Computed values

amorphous InGaZnO4 cooled from the melt at 270 K/ps, O atom (neighbours Ga at 1.83 Å (which has 4 O), Zn at 1.98 Å (4 O), In at 2.08 Å (5 O)), defect-free, quenched sample 8, rearranged to a lower-energy structure, broadened by 1 eV, energy axis aligned to the experimental ZnO peak by r2SCAN with half a core hole (remark: not checked against measurements; a learned potential made the glass) -> oxygen K-edge photoabsorption cross section at peak 1 of 3 1.27 Mb, oxygen K-edge photoabsorption cross section at peak 2 of 3 0.76 Mb, oxygen K-edge X-ray absorption cross section at peak 3 of 3 0.64 Mb
amorphous indium zinc oxide with an atomic In:Zn ratio of 1:2, O atom (neighbours Zn at 1.83 Å (which has 4 O), Zn at 1.89 Å (4 O), Zn at 1.95 Å (4 O), Zn at 2.13 Å (5 O)), sample 6, generated by quenching, no defect introduced, smeared by 1 eV, energy axis anchored to the peak position measured for ZnO by LAK with a full core hole on r2SCAN geometries (remark: not checked against measurements; a learned potential made the glass) -> oxygen K-edge photoabsorption cross section at peak 1 of 4 1.08 Mb, oxygen K-edge photoabsorption cross section at peak 2 of 4 0.90 Mb, oxygen K-edge X-ray absorption cross section at peak 3 of 4 0.44 Mb, photoabsorption cross-section σ at O K-edge peak 4 of 4 0.47 Mb